Simulation summary

Co₄PtPd₄ in I4/mmm | MACE-MPA-0 (machine-learned potential) | K0 188 GPa
PtZr₂Se₃Te₂S in Cm | DFT (LDA) | DOS within ~0.2 eV of EF 0.335 states/eV per atom